half-Heusler YPtSb, at T = 600 K | r2SCAN meta-GGA | median mean free path of heat carriers 16 nm | thermal-conductivity-weighted median phonon group velocity 2.1 km s⁻¹ | median phonon lifetime (heat-carrying modes) 7.0 ps
ZrF4 (P21/c), at 300 K | r2SCAN meta-GGA | median mean free path of heat carriers 18 nm | thermal-conductivity-weighted median phonon group velocity 3.4 km s⁻¹ | median phonon lifetime (heat-carrying modes) 5.1 ps
PdSO₄ (P4₂/m, no. 84), at T = 600 K | r2SCAN meta-GGA | median mean free path of heat carriers 19 nm | thermal-conductivity-weighted median phonon group velocity 2.5 km s⁻¹ | median phonon lifetime (heat-carrying modes) 6.9 ps
Ag₂PdO₂ (Immm, no. 71), at T = 300 K | r2SCAN meta-GGA | median mean free path of heat carriers 6.6 nm | thermal-conductivity-weighted median phonon group velocity 3.1 km s⁻¹ | median phonon lifetime (heat-carrying modes) 1.9 ps